Simulation summary

compound	symmetry	theory	mean distance from the Re site to its 6 nearest neighbours [Å]
Re3S3SeTe2	Cm, #8	r²SCAN+D3(BJ)	2.531
SnReS2Se2	C2/m, #12	r²SCAN+rVV10	2.477
ReW3S4Te4	Pm, #6	r²SCAN+D3(BJ)	2.547
ReMo3SSe7	Pm, #6	r²SCAN+D3(BJ)	2.491